- CoAlB (Pnma): r²SCAN magnetic moment 0.00 μB per atom
- CrLi4Mn3O16P4 (#6): HSE06 (remark: the magnetic order is undecided) magnetic moment 0.04 μB per atom
- Ga2TiV5 (#115): r²SCAN (remark: the magnetic order is undecided) magnetic moment 0.19 μB per atom
- BaMoSe4 (#88): r²SCAN magnetic moment 0.00 μB per atom
- CaHfO (Cm): r²SCAN magnetic moment 0.01 μB per atom
- FeH2MnNi2O12Te2 (#4): r2SCAN+U magnetic moment 0.00 μB per atom
- Ir3Si4W (#12): r²SCAN magnetic moment 0.00 μB per atom
- CaPd5C3 (P-3): r²SCAN (remark: the magnetic order is undecided) magnetic moment 0.04 μB per atom
- CuF2MnO4Sb (#33): r2SCAN+U magnetic moment 0.00 μB per atom
- AlSiO2(BO3) (P-1): r2SCAN+rVV10 magnetic moment 0.00 μB per atom
- BNiPd5 (#8): r²SCAN (remark: the magnetic order is undecided) magnetic moment 0.00 μB per atom
- N2O7Pt (#2): r2SCAN+rVV10 magnetic moment 0.00 μB per atom